Simulation summary

Task: estimate the PET-OMat-S (machine-learned potential) result for Ga4AlP5 (#160).
Answer: lowest optical phonon frequency at Γ (imaginary shown as negative) 56.80 cm⁻¹

Q: What does MACE-MPA-0 (machine-learned potential) give for CdHgSTe (R3m)?
A: The lowest optical phonon frequency at Γ (imaginary shown as negative) is 22.96 cm⁻¹.

Q: What does GGA-PBE give for Sc3In2AlN6 (#12)?
A: The lowest optical phonon frequency at Γ (imaginary shown as negative) is 111.1 cm⁻¹, the ⟨ε_∞⟩ is 8.647 and the n_avg (long-wavelength limit, mean over directions) is 2.941.

Q: What does DFT-LDA give for Sb4SeTe5 (#12)?
A: The lowest optical phonon frequency at Γ (imaginary shown as negative) is 39.98 cm⁻¹.

Q: What does PET-OMat-S (machine-learned potential) give for InAlPSb (#156)?
A: The lowest optical phonon frequency at Γ (imaginary shown as negative) is 47.90 cm⁻¹.

Q: What does MEAM (force field) give for Co5Ni (P2/m)?
A: The lowest optical phonon frequency at Γ (imaginary shown as negative) is 133.5 cm⁻¹.

Q: What does MACE-MPA-0 (machine-learned potential) give for PdNi (#187)?
A: The lowest optical phonon frequency at Γ (imaginary shown as negative) is 110.7 cm⁻¹.

Q: What does MACE-MPA-0 (machine-learned potential) give for Fe3PtNi2 (#12)?
A: The lowest optical phonon frequency at Γ (imaginary shown as negative) is 118.0 cm⁻¹.

Task: estimate the PET-MAD-S 1.6+D3(BJ) (machine-learned potential) result for BiSb3Se2Te4 (#8).
Answer: lowest optical phonon frequency at Γ (imaginary shown as negative) 40.98 cm⁻¹

Q: What does PET-MAD-S 1.6+D3(BJ) (machine-learned potential) give for SnPtS4 (P2/m)?
A: The lowest optical phonon frequency at Γ (imaginary shown as negative) is 102.1 cm⁻¹.

Task: estimate the MACE-MPA-0+D3(BJ) (machine-learned potential) result for Ga4TeSeS2 (#8).
Answer: lowest optical phonon frequency at Γ (imaginary shown as negative) 59.68 cm⁻¹

Task: estimate the EAM (force field) result for Co2Ni2Cu (#71).
Answer: lowest optical phonon frequency at Γ (imaginary shown as negative) 103.3 cm⁻¹